PBEsol run on alpha-Sr₂VO₄ finished: average DOS within approximately ±0.4 eV of the Fermi level = 0.299 states/eV per atom, degree of spin polarisation around EF = 68.38 %, max. atomic spin moment ms = 0.713 μ_B
r2SCAN run on Cd3 Pb3 S1 Te5 in Pmmm (remark: doubtful) finished: average DOS within approximately ±0.4 eV of the Fermi level = 0.142 states/eV per atom